Compound & Space group & Case & Functional & Remark & Result \\
\hline
Ga$_2$PSb & No. 122 & arsenic-on-phosphorus substitution, 1 in 10 & rev-vdW-DF2 & doubtful: it includes the strain energy of another functional's geometry & substitution energy 0.1 eV \\
AsSe$_2$ & No. 12 & freestanding sheet, 3 layers & vdW-DF2 & - & electron effective mass 0.21 m_e \\
Cd$_2$KMg$_6$P$_6$Rb & No. 42 & - & r2SCAN & - & electron effective mass 0.40 m_e \\
Mn2ZrGe2 & I4/mmm & - & r2SCAN & - & magnetic moment 1.0 μB/atom \\